Q: What does r2SCAN+rVV10 give for a single tin atom on the (211) face of molybdenum (remark: the slab's magnetism may be an artefact)?
A: The distance to the nearest Mo atom (at the easiest hop's saddle) is 2.80 Å, the height above the clean surface's outermost atom (at the easiest hop's saddle) is 1.60 Å, the Bader charge (at the easiest hop's saddle) is -0.19 e and the magnitude of its Hirshfeld spin moment (at the easiest hop's saddle) is 0.01 μB.